DFT results

NaLiTaNbO6 (R3, no. 146) by SCAN (remark: doubtful: it includes the strain energy of another functional's geometry) => Li2TaNbO6–Na2TaNbO6 mixing energy (R3 endmembers as reference) 16.56 meV/atom
HfSnO4(0 1 0) (P2_1/m, no. 11), 3.5 Å thick film by RPBE => EA 4.56 eV
WSSe (R3m, no. 160), sheet, 1-layer by PBE+D3(BJ) => formation energy per atom -0.65 eV atom⁻¹
Ga2AsCl (Pmn21), (100) surface, 4.0 Å film by LDA => calculated minimum direct band gap 1.377 eV
HgSbSe2S, sheet by PBEsol+D3 (remark: doubtful: it includes the strain energy of another functional's geometry) => mixing enthalpy ΔH_mix with respect to HgSbS3 and HgSbSe3 in the same 2D structure 1.023 meV/atom
ordered Ba0.5Sr0.5Si2 (I-4m2, no. 119) by GGA-PBEsol => average DOS within approximately ±0.2 eV of the Fermi level 0.292 states/eV per atom
AlScO3 (C2/m, no. 12) by GGA-PBE (remark: doubtful) => hole conductivity effective mass (directional harmonic mean) 2.304 mₑ
EuGe2-type CaSi2(11-20), 11.6 Å thick film by LDA (VWN) (remark: doubtful: it includes the strain energy of another functional's geometry) => surface energy γ 1.01 J m-2